Computed values

Within r2SCAN+rVV10, the band of the Si-O stretch of OH bonded to Si (mixed with the bend of OH bonded to Si; motion of the slab's own bonds; the lower in wavenumber of 2 such; one mode per cell) at the reacting site after the step O-H* + MoOCl4 → O-MoOCl3* + HCl on OH-terminated α-cristobalite SiO$_{2}$(101) with 4.9 single Si-OH groups per nm² (lateral cell size 1.6 nm²) (remark: such values missed their lab check in r2SCAN+rVV10; the product may have lower forms; less sure, as it couples to atoms that were held) is found to have a harmonic wavenumber of 880 cm-1. Within rev-vdW-DF2, the band of the wag of BH2 bonded to Ge and Si (mixed with the bend of SiH bonded to B and two Si; the higher in wavenumber of 2 such; one mode per cell) at the reacting site after the step BH3(g) → BH2* + H* (at the two atoms of one dimer (bare Si and bare Ge)) on Si(001)-(2×1) surface terminated with hydrogen except at the reaction site (lateral cell size 2.4 nm²) (remark: the product may have lower forms) is found to have a harmonic wavenumber of 742 cm-1.